compound; symmetry; case; theory; remark; result
monoclinic Be2Si2Bi3Sb; C2, monoclinic; -; DFT-PBEsol; -; volume 26 Å³ per atom
orthorhombic Fr2Rb6TeSe3; Fmm2, orthorhombic; -; PET-MAD-S 1.6 (machine-learned potential); -; "transverse speed of sound in a polycrystal 1.266 km/s; elastic Debye temperature 116.4 K"
rhombohedral VN2S6; R3, rhombohedral; -; rVV10; without LO-TO splitting; highest zone-center phonon frequency 705 cm⁻¹
cubic MgZrCuZn; F-43m, cubic; -; vdW-DF3-opt1; -; "density of states within about 0.2 eV of the Fermi level 0.410 states/eV per atom; mean Fermi velocity 5.982 10⁵ m/s"
rhombohedral NaLaSe2; R-3m, rhombohedral; -; DFT-PBEsol; -; static dielectric constant 15
Ba2MnZn2P2O2; I4/mmm; -; DFT (r2SCAN); -; net magnetic moment 0.5 μB per atom
AlB2N2P; I-4m2; at 5 GPa; DFT (r2SCAN); without LO-TO splitting; highest zone-center phonon frequency 976 cm⁻¹
tetragonal KCu2VO4; I-42m, tetragonal; -; DFT-PBEsol; doubtful; static dielectric constant 15
trigonal Sn2SiS2Se4; P3m1, trigonal; at 1 GPa; HSE06+D3; -; "lattice constant a 3.619 Å; lattice constant c 18.09 Å; density 5.226 g/cm³; mean distance to the nearest neighbour 2.556 Å; shortest distance from S to its first shell of neighbours 2.418 Å; longest distance from S to its first shell of neighbours 2.553 Å"
cubic MoMn2Al; Fm-3m, cubic; -1.5% biaxial strain in the (001) plane; rVV10; -; net magnetic moment 0.3 μB per atom
HfZr2C3; P3m1; -; DFT-PBEsol; -; volume 16 Å³ per atom
orthorhombic Y3SbTe2; Immm, orthorhombic; -; DFT-PBEsol; -; bulk modulus 67 GPa
cubic W3Cr; Fm-3m, cubic; -; SevenNet-l3i5 (machine-learned potential); -; lowest optical phonon at the zone centre (negative if imaginary) 77.78 cm⁻¹
hexagonal BaGeSi; P-6m2, hexagonal; -; hybrid DFT (HSE06); doubtful; mean Fermi velocity 6.512 10⁵ m/s
cubic Ru2CuAl; Fm-3m, cubic; -; OFR2; -; formation energy -0.1 eV per atom
monoclinic Cs2PbZn2Te4; C2/m, monoclinic; -; DFT (r2SCAN); -; "shear modulus (Hill average) 12.97 GPa; Young's modulus (Hill average) 32.45 GPa; Poisson's ratio (Hill average) 0.251; longitudinal speed of sound in a polycrystal 2.655 km/s; transverse speed of sound in a polycrystal 1.530 km/s"
trigonal Ni3Co2Cu; P-3m1, trigonal; -; MS1; doubtful: it includes the strain energy of another functional's geometry; formation energy 0.0 eV per atom
tetragonal Sc2RuIr; P4/mmm, tetragonal; -; PET-OMAD-S (machine-learned potential); -; bulk modulus 152 GPa
tetragonal NOClF4; I4cm, tetragonal; at 4.5 GPa; HSE06+D3; -; volume 12 Å³ per atom
cubic CaYCuGa; F-43m, cubic; -; PET-OMat-S (machine-learned potential); -; lowest optical phonon at the zone centre (negative if imaginary) 82.16 cm⁻¹
TaIr; Cmcm; -; hybrid DFT (HSE06); without LO-TO splitting; highest zone-center phonon frequency 184 cm⁻¹
monoclinic InB3P4; Cm, monoclinic; -; MACE-MPA-0 (machine-learned potential); -; elastic Debye temperature 502.4 K
MgYZnGe2; P3m1; -; hybrid DFT (HSE06); -; calculated band gap 0.0 eV
Ga3AlPAs3; P3m1; -2% biaxial strain in the (0001) plane; mBEEF; -; "energy relative to the unstrained cell 0.811 meV/atom; mean in-plane stress, positive in tension -3.967 GPa"